DFT results

With GGA-PBEsol, we obtain for the band of the bend of OH bonded to Hf (one mode per cell) at the reacting site after the step Hf-O-H* + Ti(OMe)4 → Hf-O-Ti(OMe)3* + MeOH (earlier: HfCl4 binds at O-H and loses Cl as HCl, then H2O replaces the grafted group's Cl with OH, releasing HCl (three times)) on α-cristobalite SiO2(101) with 4.9 single silanols per nm² (1.6 nm² cell) (remark: such values missed their lab check in r2SCAN+rVV10; the product may have lower forms; less sure, as it couples to atoms that were held) a harmonic frequency of 401 cm⁻¹.